{"formula": "GeC", "sg": "P63/mmc", "xc": "vdW-DF2", "cell volume per atom [Å3/atom]": 18.6}
{"formula": "HgPb4Te5", "sg": "No. 139", "xc": "PET-MAD-S 1.6 (machine-learned potential)", "remark": "without LO-TO splitting", "highest optical phonon frequency at Γ [cm^-1]": 114}